{"compound": "gaseous AlMe(SH)", "system": "name: methyl(sulfanyl)aluminium", "method": "ωB97M-V//ωB97X-D3(BJ)", "Al 3p weight in the hole orbital created by vertical ionization [%]": 34, "Al 3s weight in the hole orbital created by vertical ionization [%]": 33, "S 3p weight in the hole orbital created by vertical ionization [%]": 12, "C 2p weight in the hole orbital created by vertical ionization [%]": 9, "contribution from outside the free atoms' occupied shells to the orbital emptied by vertical ionisation [%]": 7, "rms radius of the hole orbital for vertical ionization [Å]": 1.9}